Simulation summary

Crystal & Symmetry & Theory & Average volume per atom [Å3/atom] \\
\hline
Rh5Ni4 & C2/m & PET-OMat-S (machine-learned potential) & 12.7 \\